{"formula": "monoclinic CsRb2UBr6", "sg": "P2_1/c", "xc": "r²SCAN+U", "nearest neighbours (U–Br) [Å]": 2.92, "nearest neighbours (Rb–Br) [Å]": 3.44, "nearest neighbours (Cs–Br) [Å]": 3.49}
{"formula": "triclinic AgCu2CoF8", "sg": "P1", "xc": "r²SCAN+U+rVV10", "nearest neighbours (Cu–F) [Å]": 1.87, "nearest neighbours (Co–F) [Å]": 2.02, "nearest neighbours (Ag–F) [Å]": 2.10}
{"formula": "orthorhombic La4Au3Ge", "sg": "Pmm2", "xc": "r²SCAN", "nearest neighbours (Au–Ge) [Å]": 3.03, "nearest neighbours (Au–Au) [Å]": 3.04, "nearest neighbours (La–Ge) [Å]": 3.13, "nearest neighbours (La–Au) [Å]": 3.17}
{"formula": "tetragonal V4MoRu", "sg": "P4/mmm", "xc": "r²SCAN", "nearest neighbours (V–V) [Å]": 2.59, "nearest neighbours (V–Ru) [Å]": 2.60, "nearest neighbours (V–Mo) [Å]": 2.62}
{"formula": "monoclinic La4Zn2S", "sg": "C2/m", "xc": "r²SCAN", "nearest neighbours (Zn–Zn) [Å]": 2.76, "nearest neighbours (La–S) [Å]": 2.88}
{"formula": "Sc3Zn3Ga2", "sg": "Cmcm", "xc": "r²SCAN", "nearest neighbours (Zn–Ga) [Å]": 2.47, "nearest neighbours (Sc–Zn) [Å]": 2.83}
{"formula": "orthorhombic La2Cu2Al", "sg": "Immm", "xc": "r²SCAN", "nearest neighbours (Cu–Al) [Å]": 2.59, "nearest neighbours (La–Cu) [Å]": 3.14}
{"formula": "orthorhombic Ag5CrBr8", "sg": "Cmmm", "xc": "r²SCAN+U+rVV10", "nearest neighbours (Cr–Br) [Å]": 2.54, "nearest neighbours (Ag–Br) [Å]": 2.79}
{"formula": "rhombohedral Mg2InIrO6", "sg": "R3", "xc": "r²SCAN", "nearest neighbours (Ir–O) [Å]": 1.97, "nearest neighbours (Mg–O) [Å]": 2.01, "nearest neighbours (In–O) [Å]": 2.10}
{"formula": "monoclinic Y3Pd7", "sg": "C2/m", "xc": "r²SCAN", "nearest neighbours (Y–Pd) [Å]": 2.79}
{"formula": "tetragonal CoNi2Ga4", "sg": "I4/mmm", "xc": "r²SCAN", "nearest neighbours (Co–Ga) [Å]": 2.47, "nearest neighbours (Ni–Ga) [Å]": 2.47}
{"formula": "C7H11NNiO8", "sg": "P-1", "xc": "r²SCAN+U+rVV10", "nearest neighbours (N–Ni) [Å]": 2.05}
{"formula": "monoclinic KNaCe2Br8", "sg": "P2/m", "xc": "r²SCAN+U", "nearest neighbours (Ce–Br) [Å]": 2.86, "nearest neighbours (Na–Br) [Å]": 2.94, "nearest neighbours (K–Br) [Å]": 3.19}
{"formula": "tetragonal FeAuBr4", "sg": "P-42c", "xc": "r²SCAN+U+rVV10", "nearest neighbours (Fe–Br) [Å]": 2.37, "nearest neighbours (Au–Br) [Å]": 2.62}
{"formula": "monoclinic BaCu2Ga2", "sg": "C2/c", "xc": "r²SCAN", "nearest neighbours (Cu–Ga) [Å]": 2.41, "nearest neighbours (Ba–Cu) [Å]": 3.31}
{"formula": "orthorhombic TaV3W4", "sg": "Pmmm", "xc": "r²SCAN", "nearest neighbours (V–W) [Å]": 2.60, "nearest neighbours (Ta–W) [Å]": 2.71}
{"formula": "rhombohedral K3PbCe3S8", "sg": "R-3m", "xc": "r²SCAN+rVV10", "nearest neighbours (Ce–S) [Å]": 2.75, "nearest neighbours (Pb–S) [Å]": 2.93, "nearest neighbours (K–S) [Å]": 3.18}
{"formula": "trigonal K2Fe2O(BO3)2", "sg": "P321", "xc": "r²SCAN+U", "nearest neighbours (B–O) [Å]": 1.37, "nearest neighbours (Fe–O) [Å]": 1.81, "nearest neighbours (K–O) [Å]": 2.65}
{"formula": "orthorhombic Sr3Rh4Sb4", "sg": "Immm", "xc": "r²SCAN", "nearest neighbours (Rh–Sb) [Å]": 2.55, "nearest neighbours (Sr–Sb) [Å]": 3.34}
{"formula": "tetragonal Zr2Ru5InB2", "sg": "P4/mbm", "xc": "r²SCAN", "nearest neighbours (Ru–B) [Å]": 2.19, "nearest neighbours (Ru–In) [Å]": 2.71, "nearest neighbours (Zr–B) [Å]": 2.71}
{"formula": "C10H18CuN4O14P4", "sg": "P-1", "xc": "r²SCAN+rVV10", "nearest neighbours (Cu–O) [Å]": 1.92}
{"formula": "tetragonal SrGa4Al3", "sg": "P4/mmm", "xc": "r²SCAN", "nearest neighbours (Al–Al) [Å]": 2.60, "nearest neighbours (Ga–Ga) [Å]": 2.62, "nearest neighbours (Ga–Al) [Å]": 2.63, "nearest neighbours (Sr–Ga) [Å]": 3.42}
{"formula": "monoclinic La2Fe2P2N", "sg": "C2/m", "xc": "r²SCAN", "nearest neighbours (Fe–N) [Å]": 1.89, "nearest neighbours (Fe–P) [Å]": 2.29, "nearest neighbours (La–N) [Å]": 2.64}
{"formula": "KTl2TiBr6", "sg": "P-1", "xc": "r²SCAN+U+rVV10", "nearest neighbours (Ti–Br) [Å]": 2.58, "nearest neighbours (K–Br) [Å]": 3.16, "nearest neighbours (Tl–Br) [Å]": 3.30}